Calculated properties

Crystal	Method	Remark	BDE at 298 K [kJ mol⁻¹]
the gas-phase reaction In(OAc) → In + OAc	CCSD(T)//PBE0-D3(BJ)	not checked against measurements; spin-orbit coupling is treated only roughly; the program warned about an electronic state	427.8
gas-phase reaction NiCl2(NMe3) → NiCl2 + NMe3	CCSD(T)//PBE0-D3(BJ)	the program warned about an electronic state	148.5